First-principles data

DFT-PBEsol run on wurtzite AlN co-doped with Mg (12.5% of cation sites) and Mo (4.17% of cation sites), stress-free, one quasi-random Al40Mg6Mo2N48 cell, lowest unconstrained path found for polarization reversal in 48 formula units (remark: not checked against measurements) finished: energy barrier to polarisation reversal, ΔE_b = 71.9 meV per formula unit
PBEsol ΔSCF on r²SCAN+rVV10 geometries run on gaseous tris(tert-butyl)aluminium (Al(tBu)3), Al atom (bonded to 3 C), isolated molecule (remark: its lab check passed, but lacked some of these elements; its calibration, in a metal, may not carry over) finished: Al 2p3/2 binding energy (referenced to the vacuum level, calibrated to one measured line) = 78.65 eV